formula; case; functional; remark; fraction of sites for which q = 0 is the stable charge state [%]; fraction of sites for which q = +2 is the stable charge state [%]
an O vacancy in amorphous In-Ga-Zn oxide (In:Ga:Zn = 3:2:1); 32 sampled sites that can trap electrons, Fermi level at the conduction band minimum; HISS; "a learned potential made the glass; not checked against measurements"; 53; 47